Simulation summary

[rev-vdW-DF2] HI on CoSi2(111) with Si termination and an I precoverage of 7.2 per nm², surface cell area 1.12 nm²: intra-adsorbate I–H bond length = 1.67 Å
[rev-vdW-DF2] adsorbed HI on Al-terminated Al3Ti(110) (remark: some starts fell apart, so it may be short-lived): intra-adsorbate I–H bond length = 1.65 Å